Mg3HfSe2Br6 [P2_1/c, No. 14] by PET-OMat-S (machine-learned potential) -> VRH shear modulus G 10.69 GPa, E_VRH 25.42 GPa, VRH Poisson's ratio 0.189, v_L (polycrystal) 2.600 km/s, transverse sound velocity v_t of the polycrystalline aggregate 1.611 km/s, Debye characteristic temperature from elastic data 170.5 K
ordered OsAsTe0.5Se0.5 [P-1, No. 2] by PET-OMat-S (machine-learned potential) -> VRH shear modulus G 83.00 GPa, E_VRH 205.5 GPa, VRH Poisson's ratio 0.238, v_L (polycrystal) 4.809 km/s, transverse sound velocity v_t of the polycrystalline aggregate 2.820 km/s, Debye characteristic temperature from elastic data 345.6 K